First-principles data

compound  system  functional  remark  interaction energy at a separation of 1.4 Å [eV]  interaction energy at a separation of 1.5 Å [eV]  interaction energy at a separation of 1.6 Å [eV]  interaction energy at a separation of 1.8 Å [eV]  interaction energy at a separation of 2 Å [eV]  interaction energy at a separation of 2.2 Å [eV]
isolated neutral Sn–Cs diatomic system  lowest electronic state found, relative to the separate atoms  scalar-relativistic PBE0  not checked against measurements  68.64  48.58  34.44  17.20  8.410  3.924